{"formula": "InHgNb3Ti3", "sg": "R3", "xc": "derived from ABINIT (r2SCAN) and from Eliashberg theory (on PBEsol's linear response)", "thermodynamic critical field H_c at 0 K [mT]": 311}
{"formula": "Tc3Re", "sg": "P-6m2", "xc": "derived from our DFT code (r2SCAN) and from Eliashberg theory (on PBEsol's linear response)", "thermodynamic critical field H_c at 0 K [mT]": 131}